Calculated properties

formula	symmetry	method	result
CdSeO4	Cmcm	evGW@r²SCAN	calculated lowest direct bandgap 5.641 eV
Cs₃TaO₄	I4̄2m, #121	hybrid DFT (HSE06)	calculated lowest direct bandgap 4.594 eV; directionally averaged hole effective mass (harmonic mean) 2.526 m_0